Simulation summary

Within r2SCAN+rVV10, P6/mmm YbSi2(11-20) on Fm-3m SrF2(111) (remark: this method failed a lab check: work of separation) is found to have a separation work of 0.852 J m⁻².
Within r2SCAN+rVV10, ZnSe(110) on top of Sr3SiO(100) is found to have a separation work of 1.36 J m⁻², a shortest film–substrate distance of 2.21 Å and an interfacial dipole shift of 2.31 eV.
Within r2SCAN+rVV10 with HSE06 band edges, a film of CdF2(111) on MgTe(10-10) is found to have a valence band step from MgTe to CdF2 of -3.84 eV and a conduction band step from MgTe to CdF2 of -1.73 eV.
the interface of GaAs with GaAsP (P content 87.5%) on a (110) GaAs substrate was studied in HSE06+SOC, where its conduction band step from GaAs to GaAs0.125P0.875 equals 0.132 eV, its valence band step from GaAs0.125P0.875 to GaAs equals 0.284 eV, its calculated bandgap of GaAs equals 1.30 eV and its calculated bandgap of GaAs0.125P0.875 equals 1.72 eV.